SnInSeS (R3m, #160) by BEEF-vdW → formation energy from the elements -0.36 eV per atom